DFT results

With r²SCAN on r²SCAN+rVV10 geometries, we obtain for a surface Si atom (bonded to 4 O, and to O of the adsorbate; 1.0 Å below the adsorbate-free surface's top heavy atom) beside intact adsorbed H2O on dehydrated amorphous SiO2 with strained, exposed Si sites and 1.4 free OH/nm² (coverage 0.69 per nm²) (remark: one small patch, and a learned potential made the glass; the surface is metastable, as it has a lower form; at best metastable, as a reacted form is lower) a Bader charge of Si (ground state) of 3.23 e and a Bader charge of Si (with the core hole, counting its charge) of 3.38 e.